Simulation summary

Formula	Symmetry	System	Method	Remark	Result
Au₂GaSn₂	Cmc2₁, orthorhombic	(010) surface plane, t_film = 13.0 Å	r²SCAN+rVV10	-	density of states within about 0.2 eV of the Fermi energy 0.296 states/eV per atom
FeTaTe₂	P3m1, trigonal	two-dimensional (2D) nanosheet, 2-layer slab	r²SCAN+rVV10	-	density of states within about 0.2 eV of the Fermi energy 0.210 states/eV per atom; near-EF spin polarization -92.47 %; highest spin moment of any atom 1.477 μB
In5N2AsSb2	Cm	-	DFT (r2SCAN)	-	density of states within about 0.2 eV of the Fermi energy 0.112 states/eV per atom
AuPt₂Y₃Zn₃	P6̄2m, hexagonal	(101̄0) surface plane, t_film = 12.6 Å	DFT (PBEsol)	-	density of states within about 0.2 eV of the Fermi energy 0.705 states/eV per atom
AuCu3-type YSn3	Pm-3m	(111) surface, 8.0 Å film	DFT (r2SCAN)	doubtful	density of states within about 0.2 eV of the Fermi energy 0.310 states/eV per atom
Al₃V₅	I4̄m2, tetragonal	(100) surface plane, t_film = 5.5 Å	WC	-	density of states within about 0.2 eV of the Fermi energy 1.127 states/eV per atom
Al₂CuNi	R3m, rhombohedral	-	SOGGA	-	density of states within about 0.2 eV of the Fermi energy 0.456 states/eV per atom; ⟨vF⟩ 5.189 10⁵ m/s
CuNi₃	R3̄m, rhombohedral	(112̄0) surface plane, t_film = 3.7 Å	DFT (r2SCAN)	-	density of states within about 0.2 eV of the Fermi energy 0.819 states/eV per atom; near-EF spin polarization -64.33 %; highest spin moment of any atom 0.873 μB
Fe₂O₃Pr₂Se₂	I4/mmm, tetragonal	-	DFT (PBEsol)	doubtful	density of states within about 0.2 eV of the Fermi energy 2.173 states/eV per atom
AgAl₃Ti₂	Cmmm, orthorhombic	(010) surface plane, t_film = 12.4 Å	DFT (r2SCAN)	-	density of states within about 0.2 eV of the Fermi energy 0.653 states/eV per atom
N₄Ti₃V₂	C2/m, monoclinic	(001) surface plane, t_film = 6.2 Å	r²SCAN+D3(BJ)-ATM	-	density of states within about 0.2 eV of the Fermi energy 0.660 states/eV per atom
MnNbRuTi	F4̄3m, cubic	-	PBEsol+SOC	-	density of states within about 0.2 eV of the Fermi energy 0.329 states/eV per atom